2H-MoS<sub>2</sub>, Cl–C defect pair (Cl<sub>S</sub>–C<sub>S</sub>), 2H phase, experimental lattice constants, charge state -1, C_3v symmetry by PBEsol => average distance between the defect C atom and 3 neighboring Mo atoms 1.996 Å